Simulation summary

At the RPBE//rev-vdW-DF2 level, the reaction Mo((CH3)3CN)2(N(CH3)2)2(g) + 3 CH3CH(CH3)OH(g) → Mo(s) + 3 CH3C(CH3)O(g) + 4 CH3NCH2(g) + 4 CH4(g) (remark: this method missed its lab check, putting depositions too far uphill) shows an E_elec(products) − E_elec(reactants) of 2.06 eV, a reaction Gibbs energy at 200 °C with all gaseous species at partial pressures of 1 bar of -4.01 eV, a reaction Gibbs energy at 300 °C with all gaseous species at partial pressures of 1 bar of -5.11 eV and a reaction Gibbs energy at 400 °C with all gaseous species at partial pressures of 1 bar of -6.21 eV. According to RPBE//rev-vdW-DF2, the reaction Rh(CH2CHCHCH2)Cp(g) + 19/2 O2(g) → Rh(s) + 9 CO2(g) + 9/2 H2(g) + H2O(g) (remark: this method missed its lab check, putting depositions too far uphill) has an E_elec(products) − E_elec(reactants) of -38.46 eV, a reaction Gibbs energy at 200 °C with all gaseous species at partial pressures of 1 bar of -40.98 eV, a reaction Gibbs energy at 300 °C with all gaseous species at partial pressures of 1 bar of -41.40 eV and a reaction Gibbs energy at 400 °C with all gaseous species at partial pressures of 1 bar of -41.84 eV. At the rev-vdW-DF2 level, the reaction Ti(CH3)2Cp2(g) + 17/2 [AlH(CH3)2]2(g) → Al3Ti(s) + 2 AlCp(g) + 12 Al(CH3)3(g) + 17/2 H2(g) (remark: this method missed its lab check, putting depositions too far uphill) shows an E_elec(products) − E_elec(reactants) of 7.20 eV, a reaction Gibbs energy at 200 °C with all gaseous species at partial pressures of 1 bar of -2.59 eV, a reaction Gibbs energy at 300 °C with all gaseous species at partial pressures of 1 bar of -4.45 eV and a reaction Gibbs energy at 400 °C with all gaseous species at partial pressures of 1 bar of -6.31 eV. At the RPBE//rev-vdW-DF2 level, the reaction Ru(C6H6)(chd)(g) → Ru(s) + chd(g) + C6H6(g) (chd: 1,3-cyclohexadiene) (remark: this method missed its lab check, putting depositions too far uphill) shows an E_elec(products) − E_elec(reactants) of -1.07 eV, a reaction Gibbs energy at 200 °C with all gaseous species at partial pressures of 1 bar of -1.87 eV, a reaction Gibbs energy at 300 °C with all gaseous species at partial pressures of 1 bar of -2.03 eV and a reaction Gibbs energy at 400 °C with all gaseous species at partial pressures of 1 bar of -2.18 eV. According to RPBE//rev-vdW-DF2, the reaction IrF6(g) + 3/2 SiHCl3(g) + 3/2 H2(g) → Ir(s) + 3/2 SiF4(g) + 9/2 HCl(g) (remark: this method missed its lab check, putting depositions too far uphill) has an E_elec(products) − E_elec(reactants) of -9.70 eV, a reaction Gibbs energy at 200 °C with all gaseous species at partial pressures of 1 bar of -10.99 eV, a reaction Gibbs energy at 300 °C with all gaseous species at partial pressures of 1 bar of -11.26 eV and a reaction Gibbs energy at 400 °C with all gaseous species at partial pressures of 1 bar of -11.52 eV.